Compound; Space group; Functional; Remark; ω_max(Γ) [1/cm]
VZrInAl; #99; PET-OMAD-S (machine-learned potential); without LO-TO splitting; 326
Ni3AgCu2; #156; EAM (force field); without LO-TO splitting; 280
Ba6Cr3O14; #143; SevenNet-l3i5 (machine-learned potential); without LO-TO splitting; 879
Ti12AlSi5C6; #189; PET-OMAD-S (machine-learned potential); without LO-TO splitting; 675